Ba2Ga3Sn [#25] was studied in r²SCAN, where its colour parameter L* equals 70, its color coordinate a* equals 10, its CIELAB b* equals -1 and its CIELAB chroma C* equals 10.

Ca2PtAg [#11] was studied in r²SCAN, where its colour parameter L* equals 78, its color coordinate a* equals -1, its CIELAB b* equals 11 and its CIELAB chroma C* equals 11.

Hf9Mo4B [#194] was studied in r²SCAN, where its colour parameter L* equals 80, its color coordinate a* equals -1, its CIELAB b* equals 1 and its CIELAB chroma C* equals 1.

YScMgRu [#99] was studied in r²SCAN, where its colour parameter L* equals 79, its color coordinate a* equals -2, its CIELAB b* equals 6 and its CIELAB chroma C* equals 7.